Simulation summary

GFN1-xTB (tight binding) predicts that monoclinic Si9C [Cm, no. 8] has an elastic-constant Debye temperature TD of 595.6 K.
optB88-vdW gives rhombohedral YGaN2 [R-3m, no. 166] an elastic-constant Debye temperature TD of 376.0 K.
optB88-vdW gives rhombohedral PbHgTe2 [R-3m, no. 166] an elastic-constant Debye temperature TD of 125.1 K.
PBEsol predicts that InAl2P3 [P3m1] has an elastic-constant Debye temperature TD of 414.8 K.